First-principles data

K₂Cd(N₃)₄ (#5) by r2SCAN → ΔE_f 0.13 eV/atom
PtRhO₄ (#65) by r2SCAN → ΔE_f -0.78 eV/atom
Cs₂FeGaS₄ (#12) by r2SCAN → ΔE_f -1.14 eV/atom
MgB₂O₃F(OH) (#14) by HSE06+D3 → ΔE_f -2.51 eV/atom